- monoclinic TiSn2SSe5 (space group Cm): PBE+D3(BJ) average layer-to-layer distance 5.851 Å
- rhombohedral cadmium chloride (CdCl2) (space group R-3m), two-dimensional (2D) nanosheet, number of layers: 4: HSE06 hybrid DFT ionization potential (IP) 8.85 eV
- tetragonal Ag2PbSnSe4 (space group I-4), Si_Sn, on 1 of 4 sublattice sites: GGA-PBEsol length of lattice vector a 6.047 Å, cell parameter along the c axis 12.63 Å, doped-site bond distance d_avg, averaged over the 4 nearest neighbours 2.303 Å, change in average atomic volume -2.271 %
- rock-salt vanadium carbide (001) (space group Fm-3m), 14.6 Å slab: GGA-PBE mean distance to the closest neighbouring atom 2.025 Å, extent of the slab's atomic coordinates along the surface normal 12.58 Å, smallest interatomic separation 1.929 Å
- Sb2SSeTe, neutral V_Te (3-fold site) in a sheet, 20-atom host supercell: revPBE (remark: doubtful) ionization potential (IP) 4.85 eV
- LuOF (space group R-3m): HSE06@PBE calculated bandgap 7.00 eV
- tetragonal Ca2FeO3Cl (space group P4/nmm), two-dimensional (2D) nanosheet, number of layers: 2: optB88-vdW magnetization M 0.60 μB/atom
- tetragonal Fe2PtNi3 (space group P4/mmm): MACE-MPA-0 (machine-learned potential) cell volume per atom 12.2 Å³ per atom
- monoclinic NaLiGa8 (010) (space group C2/m), 4.2 Å slab: r²SCAN+D3(BJ)-ATM workfunction 3.83 eV
- InAl2P3, slab model of the (010) surface, approx. thickness: 12 Å, orientation: {110} (parent cubic basis), substitution: Sb for outermost P: GGA-PBE mean distance to the closest neighbouring atom 2.429 Å, thickness between the outermost atoms 11.43 Å, nearest-neighbour distance from a substitution site to the rest of the slab 2.595 Å
- hexagonal InGaO3 (10-10) (space group P63/mmc), 5.8 Å slab: GGA-PBEsol CBM depth below vacuum 5.02 eV
- rhombohedral Bi2Te3 (space group R-3m), sheet, 1 layer: HSE06 hybrid DFT CBM depth below vacuum 4.33 eV; vs expt.: Bi2Te3 (R-3m): electron affinity = 5.2 eV
- orthorhombic tin monoxide (SnO) (space group Pmn21), two-dimensional (2D) nanosheet, number of layers: 3: DFT-LDA cleavage energy 0.39 J m⁻²
- monoclinic HfTiSi3Ge (space group Cm): WC near-Fermi-level density of states (DOS, window half-width ≈ 0.4 eV) 0.320 states/eV per atom
- monoclinic WMoTe4 (space group Cm), Cr_W, on 1 of 6 sublattice sites: optB88-vdW net spin magnetic moment per cell 0.000 Bohr magnetons, maximum atom-resolved spin moment 1.148 Bohr magnetons
- monoclinic TaW6 (001) (space group C2/m), 21.1 Å slab: EAM (force field) specific surface energy 3.02 J m⁻²